DFT results

Ba<sub>2</sub>AuAs (space group #225) / r2SCAN / theoretical band gap: 0.83 eV